Computed values

According to MACE-MPA-0 (machine-learned potential), Cs3TlCd2Ti2O8 (P-4) (remark: doubtful: the cell and its end members may not have kept one structure) has a Cs2CdTiO4–Tl2CdTiO4 mixing energy (I-4 endmembers as reference) of 7.644 meV atom⁻¹.